DFT results

| formula | case | functional | remark | quadrupole coupling C_Q of ²H [MHz] | field-gradient asymmetry η |
|---|---|---|---|---|---|
| a-InGaZnO4 at a low density of 4.75 g/cm³ | H atom (of a hydroxyl; nearest O at 0.976 and 2.17 Å; its O has In at 2.24 Å (which has 6 O), In at 2.25 Å (6 O), In at 2.26 Å (5 O)) at interstitial H (charge -1; as a hydroxyl; nearest metals In at 2.7 Å, In at 2.8 Å, In at 2.8 Å, Ga at 2.8 Å and Ga at 2.9 Å) | r2SCAN meta-GGA | such values missed their lab check, which had only other elements; a learned potential made the glass; it may ionize in a larger cell; metals trap two of the electrons, and in HSE06 such forms are almost never as stable as charge +1; includes a lasting rearrangement of the glass | 0.266 | 0.04 |